Compound; Symmetry; System; Method; Remark; Result
amorphous SiO2 of ordinary density, built by bond switching; -; one CH4 molecule, at one cell's lowest site, centred 2.83 Å from the nearest atom of the undisturbed glass, closest contact H to O 2.39 Å, at rest; r2SCAN+rVV10; the glass is a bond-switching model; "harmonic wavenumber of the guest with the glass held still (7th highest mode) 1330 cm-1; harmonic wavenumber of the guest with the glass held still (8th highest mode) 1320 cm-1; harmonic wavenumber of the guest with the glass held still (9th highest mode) 1310 cm-1; harmonic wavenumber of the guest with the glass held still (10th highest mode) 320 cm-1; harmonic wavenumber of the guest with the glass held still (11th highest mode) 240 cm-1; harmonic wavenumber of the guest with the glass held still (12th highest mode) 200 cm-1"
InGaZnO4 with an amorphous structure; -; "H atom (neighbours Zn at 1.76 Å (which has 3 O), In at 1.89 Å (4 O); nearest O at 2.76 and 2.82 Å) at an O vacancy holding one H (charge +1; as H on metal; the missing O was bonded to 2 In, 1 Ga and 1 Zn; nearest metals In at 2.0 Å, Zn at 2.1 Å, Ga at 2.2 Å, In at 2.8 Å and Zn at 3.2 Å)"; r2SCAN; "such values missed their lab check, which had only other elements; a learned potential made the glass"; "quadrupole coupling C_Q of ²H 0.046 MHz; field-gradient asymmetry η 0.49"
amorphous In-Ga-Zn oxide (In:Ga:Zn = 4:1:1); -; "Zn atom (bonded to 4 O; 3.21 Å from the defect) at an O vacancy (charge +2; the missing O was bonded to 1 In, 1 Ga and 2 Zn; nearest metals In at 2.3 Å, Zn at 2.4 Å, Zn at 2.5 Å, Ga at 3.1 Å and Zn at 3.2 Å)"; r2SCAN; "such values missed their lab check; a learned potential made the glass; includes a lasting rearrangement of the glass"; "quadrupole coupling C_Q of ⁶⁷Zn -30.6 MHz; field-gradient asymmetry η 0.52"
CoAl; Pm-3m, cubic; diffusion of interstitial O, p(H2O) = p(H2) = 1 bar, assuming a dilute solution and no compound formation; r2SCAN+rVV10 + harmonic transition-state theory on rescaled r2SCAN geometries and vibrations; "not checked against measurements; run without spin, though r2SCAN would give the crystal moments; the barrier differs much at the rougher settings that chose the path"; "log10 of the permeability in atoms/(m s) (100 °C) -17.9; log10 of the permeability in atoms/(m s) (400 °C) -0.9; log10 of the permeability in atoms/(m s) (800 °C) 7.1"
EtOH adsorbed on Si(111), with one Cl on each top Si atom; -; molecular adsorption, coverage 0.87 nm⁻²; HSE06-D3//r2SCAN+rVV10; not checked against measurements; adsorption energy (negative if bound) -0.24 eV
(110) surface of ZnF2; -; reaction Zn* + 2 F* + 2 Si(CH3)3(OCH3)(g) → Zn vacancy + Zn(OCH3)2(g) + 2 SiF(CH3)3(g) at a top Zn atom (originally bonded to 5 F), 1.65 nm² surface cell; HSE06-D3(BJ)//r2SCAN+rVV10; r2SCAN+rVV10 missed its lab check on which materials etch; overall reaction energy per atom removed 3.34 eV
gaseous AsO2⁻; -; singlet, anion of: arsenic dioxide; ωB97X-D3(BJ); -; "As-O distance (center to ligand) 1.653 Å; O-As-O angle 114 degrees"
Ba2Mg3Si4; C2/m; r2SCAN structure, axes b < a < c; r2SCAN+SOC + Boltzmann transport with a constant mean free path; "the same calculation in r2SCAN missed its lab check; a component's sign depends on the scattering that is assumed"; ordinary weak-field Hall coefficient at 295 K (negative if electron-like) (averaged over directions) 3.68 ×10⁻¹⁰ m³/C